First-principles data

With PBE+D3(BJ), we obtain for a 2D sheet of BiSbSeTe2 (space group R3m) (thickness of 2 layers) a calculated VBM–CBM gap of 0.42 eV. Calculations on the S_{Mo}× defect (site 1 of 2) in MoSnS2Se2 (space group P3m1) (36-atom supercell, referenced to the pure elements) with LDA (remark: doubtful: it includes the strain energy of another functional's geometry) yield a formation energy of 3.96 eV. With PBEsol, we obtain for the Sc_{Nb}× defect in NbScC2 (space group R-3m) (28-atom simulation cell) a density of states within about 0.4 eV of the Fermi energy of 0.234 states/eV per atom. Calculations on a 2D sheet of GaIn2Sb3Te9 with LDA (remark: doubtful) yield an ionization potential of 5.21 eV. With LDA, we obtain for the V_{W}× defect in WTaN2 (space group Imm2) (32-atom supercell, referenced to the pure elements) (remark: doubtful: it includes the strain energy of another functional's geometry) a formation energy of -1.01 eV. Calculations on the (110) CoFeBeSi surface (space group F-43m) (9.4 Å thick layer) with PBEsol (remark: doubtful) yield a work function Φ of 5.02 eV. Calculations on a sheet of TiGeS2Se2 with PBEsol (remark: doubtful) yield a work function Φ of 5.88 eV. With PBE, we obtain for the P_{Sn} defect (next to 4 Si) in Si3GeSn2 (space group P3m1) (x_P = 12.5%) a density of states within about 0.4 eV of the Fermi energy of 0.176 states/eV per atom. With PBEsol, we obtain for Zr substituting for Nb in A15 Nb3Pt (space group Pm-3n) (1 in 24) a substitution energy E_sub of -0.27 eV. Calculations on a (110) film of InSb (about 12 Å thick, with As for the outermost Sb) with PBE+D3(BJ) yield an electron affinity (EA) of 4.00 eV. Calculations on ilmenite-type magnesium metastannate with MACE-MPA-0 (machine-learned potential) yield a cell volume per atom of 11.7 Å^3/atom. With r2SCAN, we obtain for the V_{Fe}× defect (next to 12 Fe) in Fe3Mn (space group P-6m2) (supercell of 36 atoms, under manganese-rich conditions) a formation energy of 2.63 eV.